Simulation summary

| compound | system | functional | shortest Ru-Si distance (adsorbate Ru, surface Si) [Å] | shortest Cl-Si distance (adsorbate Cl, surface Si) [Å] | d_max(Ru-Cl) within the adsorbate [Å] |
|---|---|---|---|---|---|
| RuCl4 on Si-precovered (14.4 Si/nm²) Ru/Si-terminated CsCl-type RuSi(110) | in-plane cell area 0.97 nm² | rev-vdW-DF2 | 2.41 | 2.31 | 2.41 |